First-principles data

FeI3 in No. 167; r2SCAN+U; E_f: -0.17 eV per atom